Calculated properties

According to HSE06, UReB3 [P63/mmc] (+1.6% strain applied along the [11-20] axis) has a computed band gap of 0.00 eV.

At the PBEsol level, GeSe2 [P41212] shows a mean electron mass of 0.56 electron masses.